Task: estimate the HSE06 hybrid DFT result for Au2Pt (Immm) (on the lattice of Rh2Pt).
Answer: theoretical band gap 0.00 eV

Q: What does HISS give for monoclinic Ba2Sn3O8 (C2/m) (-0.75% isotropic strain within the (001) plane) (remark: without LO-TO splitting)?
A: The highest zone-center phonon frequency is 664 cm-1.

Q: What does HSE06 hybrid DFT give for tetragonal BaAu2GaGe (I-4m2) (-2.25% isotropic strain within the (110) plane)?
A: The volume is 23.0 Å³/atom.

Task: estimate the GW (G0W0 from HSE06) result for rhombohedral Ca2AgO6I (R3) (+4.5% strain along [1-100], no Poisson relaxation).
Answer: theoretical smallest direct gap 4.044 eV

Q: What does DFT (PBEsol) give for orthorhombic AlScZr2 (Pmm2)?
A: The formation energy is -0.21 eV/atom.

Task: estimate the HSE12s result for monoclinic Ag2HgGeSSe3 (Cm) (-0.5% isotropic strain within the (001) plane).
Answer: theoretical smallest direct gap 0.898 eV

Task: estimate the r2SCAN meta-GGA result for ZnScGaSe3Te (P1).
Answer: mean electronic relative permittivity 6.557 and long-wavelength refractive index (mean over directions) 2.561

Task: estimate the DFT-LDA result for trigonal Ca3Zn5O8 (P3m1) (remark: doubtful: it includes the strain energy of another functional's geometry).
Answer: formation energy -2.19 eV/atom